First-principles data

1. Si2N2O on Si(001), Si dangling bond (backed by three Si, a centre of the Pb family) near the interface, 0.8 Å into the Si from interface 1, total charge 0, reaction: Si-H → bare Si + H in a nearby bond: r2SCAN meta-GGA (remark: one path at one site in one model; more than one step, with one saddle converged; only H's modes are counted; the same calculation in HSE06 missed its lab check) zero-point correction to the forward barrier (with hydrogen) -0.072 eV, zero-point correction to the forward barrier (with deuterium) -0.051 eV, zero-point correction to the reverse barrier (with hydrogen) -0.064 eV, zero-point correction to the reverse barrier (with deuterium) -0.045 eV, zero-point correction to the reaction energy (with hydrogen) -0.008 eV, zero-point correction to the reaction energy (with deuterium) -0.006 eV